* vacuum-separated Hf0.5Zr0.5O2 (001) slab containing 6 cation planes and constructed from the non-centrosymmetric orthorhombic structure (space group Pca2_1), polar axis c, Hf and Zr in alternate planes, at +3% biaxial strain, with 1 × (OH⁻ added on the positive face and H⁺ added on the negative face) per 28 Å² cell: one-shot HSE06 on r2SCAN+rVV10 orbitals and geometries (remark: not checked against measurements; sensitive to the arrangement of H; the k-mesh can miss a band edge) electron affinity (from the bulk band edge, polarization's positive face) 1.85 eV, electron affinity (from the bulk band edge, polarization's negative face) 1.14 eV